Calculated properties

| Compound | Symmetry | System | Theory | Bayesian error estimate for the CO adsorption energy (BEEF-vdW) [eV] |
|---|---|---|---|---|
| Ta2GeB | P63/mmc | (0001) facet | the study of adsorption in BEEF-vdW (on RPBE's structures) | 0.23 |
| Li6Pt2Cu | P6/mmm | (10-10) facet, slab: large | the study of adsorption in BEEF-vdW (on RPBE's structures) | 0.28 |
| AlB2-type niobium diboride | - | (10-11) facet | the study of adsorption in BEEF-vdW (on RPBE's structures) | 0.12 |
| rock-salt ZrN | Fm-3m | (100) surface, slab: large | the study of adsorption in BEEF-vdW (on RPBE's structures) | 0.17 |
| NaPd6As4 | P-6m2 | (10-11) surface | the study of adsorption in BEEF-vdW (on RPBE's structures) | 0.12 |
| Zr4AlSi | I422 | (101) facet | the study of adsorption in BEEF-vdW (on RPBE's structures) | 0.28 |
| Ca2Pt7AlP3 | I-4m2 | (116) facet | the study of adsorption in BEEF-vdW (on RPBE's structures) | 0.11 |
| V2PtC | P63/mmc | (0001) facet | the study of adsorption in BEEF-vdW (on RPBE's structures) | 0.20 |
| Ta3GaC | Cmcm | (130) surface | the study of adsorption in BEEF-vdW (on RPBE's structures) | 0.22 |
| HfMoSi | Pnma | (210) facet | the study of adsorption in BEEF-vdW (on RPBE's structures) | 0.14 |
| Sr2Rh3Zn | R-3m | (0001) facet | the study of adsorption in BEEF-vdW (on RPBE's structures) | 0.33 |
| Ta3Mo3N4 | P4mm | (001) facet | the study of adsorption in BEEF-vdW (on RPBE's structures) | 0.14 |
| ZrTa5C6 | C2/m | (10-1) facet | the study of adsorption in BEEF-vdW (on RPBE's structures) | 0.14 |
| Ti2PdCu2 | P4/nmm | (110) surface | the study of adsorption in BEEF-vdW (on RPBE's structures) | 0.33 |
| Pt2Ge | I4/mmm | (101) facet, slab: large | the study of adsorption in BEEF-vdW (on RPBE's structures) | 0.11 |
| MAX-phase Zr2InN | - | (0001) facet, slab: large | the study of adsorption in BEEF-vdW (on RPBE's structures) | 0.28 |